DFT results

formula  symmetry  case  functional  remark  result
(101) face of alpha-cristobalite SiO2 carrying 4.9 hydroxyls per square nanometre as single silanols  -  surface O atom (bonded to Si, and to Hf of the adsorbate; 0.4 Å below the adsorbate-free surface's top heavy atom) beside the adsorbed product of the step Hf-O-H* + AlMe3 → Hf-O-AlMe2* + CH4 (earlier: HfCl4 binds at O-H and loses Cl as HCl, then H2O replaces the grafted group's Cl with OH, releasing HCl (three times)), at a coverage of 0.61/nm²  r2SCAN+rVV10  the product may have lower forms  d_O-Si 1.61 Å; r(O_surf–Hf_ads) 1.93 Å
surface-bound SiH3I on silicon-terminated C54-TiSi2(111)  -  -  rev-vdW-DF2  a pose with a barely broken bond is lower; some starts fell apart, so it may be short-lived  ΔZPE_ads 0.02 eV; adsorbate net charge from Bader charge analysis -0.01 e; work function shift on adsorption at 1 adsorbate per 1.36 nm² -0.14 eV; highest-frequency harmonic mode of the adsorbate 2185 cm⁻¹
ZrN  Fm-3m  vacancy-mediated migration of Ru, substitutional on the Zr site, paired with V_Zr  PBEsol on r2SCAN geometries  not checked against measurements  solute–vacancy binding energy (positive = attractive) 0.39 eV
anatase (TiO2)  -  substitutional Y impurity at the Ti site (YTi), spin-1 defect with charge +1, near-D2d geometry  DD-PBE0 on HSE06 geometries  a lower, rearranged state exists  N↑ − N↓ summed over all O atoms 2.09 electrons; N↑ − N↓ summed over all Ti atoms -0.09 electrons; N↑ − N↓ summed over all Y atoms 0.00 electrons
orthorhombic Hf0.5Zr0.5O2 between TiN(111) electrodes with 5.6 more O per nm²  -  O atom (bonded to 2 Zr at 2.05 to 2.10 Å and 1 Hf at 2.10 Å; 2.9 Å from the defect's centre; 3.6 Å into the orthorhombic Hf0.5Zr0.5O2 from the electrode's outer plane that the polarization points away from) at an O vacancy (1.3 Å outside the electrode's outer plane that the polarization points away from) in a stack  LAK ΔSCF on r2SCAN geometries  atoms' shifts narrowly missed their lab check; one small model of the interface; the oxide has a head-to-head domain wall; the oxide's binding energies are probably too high  EB(O 1s) relative to EF, calibrated to one measured peak 531.26 eV
the reaction SiH2OH* → SiH2* + OH* on Ru/Si-terminated CsCl-type RuSi(110)  -  -  harmonic transition-state theory on optB88-vdW//rev-vdW-DF2  the same calculation in rev-vdW-DF2 missed its lab check on barriers; the saddle is mainly another motion than the bond's breaking  log10 of the rate constant of the forward reaction in s⁻¹ at 200 °C 0.7; log10 of the rate constant of the forward reaction in s⁻¹ at 300 °C 2.9; log10 of the rate constant of the forward reaction in s⁻¹ at 400 °C 4.4; log10 of the backward rate constant in site⁻¹ s⁻¹ at 300 °C and unit coverages 9.0
Zn-doped polar orthorhombic Hf0.5Zr0.5O2 (Pca2₁) with Zn on 3.12% of cation sites and charge-compensating vacancies on 1.56% of O sites  -  zero stress, single Zr16Hf15ZnO63 SQS, homogeneous polarization switching via Pbcm, O ions crossing the cation planes  r²SCAN  the same calculation in r2SCAN+rVV10 missed its lab check; real films switch at far lower fields  ideal coercive field from the steepest point of the switching energy profile, forward 16.1 MV/cm; intrinsic Ec from the steepest slope of the path (backward) 16.1 MV/cm
isolated system of one neutral chromium atom and one neutral copper atom  -  lowest electronic state found, unrestricted calculation  scalar-relativistic r2SCAN  -  net number of unpaired electrons at 1.2 Å 5; net number of unpaired electrons at 1.3 Å 5; net number of unpaired electrons at 1.4 Å 5; net number of unpaired electrons at 1.5 Å 5; net number of unpaired electrons at 1.6 Å 5; net number of unpaired electrons at 1.8 Å 5